[DFT-PBE] HfTiNbN3 (space group I4mm): density of electronic states g(E) within roughly 0.2 eV on either side of the Fermi level = 0.328 states/eV per atom
[DFT-PBEsol] Ti2NbCN2 (space group I4/mmm) (remark: without LO-TO splitting): highest-frequency Γ mode without LO–TO splitting = 658 cm-1
[DFT-PBE] orthorhombic CaCl2 (space group Pnnm): electron effective mass = 0.97 m_e
[DFT-r2SCAN] SrGa4 (space group I4/mmm): lattice parameter a = 4.422 Å, lattice parameter c = 10.70 Å, theoretical density = 5.819 g/cc, ⟨d_NN⟩ = 2.731 Å [observed: a = 4.43, c = 10.71 Å (BaAl4 type)]
[DFT-PBEsol] VFeBi (space group F-43m), lattice fixed to that of VFeSb: max. atomic spin moment m_s = 0.000 μ_B
[GW (G₀W₀@PBE)] K2Te (space group Fm-3m), at 1.5 GPa: computed E_g = 3.9 eV
[DFT-r2SCAN] AlZrC2 (space group R-3m): formation energy per atom = -0.2 eV/atom
[revPBE+D3(BJ)] Zn4Se3O (space group P-43m): computed E_g = 0.4 eV
[GW (G₀W₀@PBE)] CaF2 (space group Fm-3m), -1% biaxial strain in the (111) plane: computed smallest valence-to-conduction band gap at the same k-point = 10.93 eV [observed: unstrained CaF2 (fluorite, Fm-3m): smallest direct gap 11.7 eV (single crystal, Γ15-Γ1 interband transition, above exciton peak, reflection spectra)]
[PET-MAD-S 1.6 (machine-learned potential)] wurtzite ZnO (space group P63mc), -1.5% biaxial strain in the (0001) plane: ΔE vs. the undeformed cell = 3.766 meV per atom, avg. in-plane stress (+ = tension) = -3.436 GPa
[optB88-vdW] TaIrCo2 (space group P4/mmm): formation energy per atom = -0.4 eV/atom
[DFT-r2SCAN] Be (space group P63/mmc): density of electronic states g(E) within roughly 0.2 eV on either side of the Fermi level = 0.052 states/eV per atom, direction-averaged Drude plasma frequency = 5.952 eV, unscreened plasma energy in the basal plane = 6.396 eV, intraband plasma energy for polarisation parallel to the c axis = 4.943 eV, directionally averaged resistivity–mean free path product = 18.78 10⁻¹⁶ Ω m², basal-plane ρλ = 16.65 10⁻¹⁶ Ω m²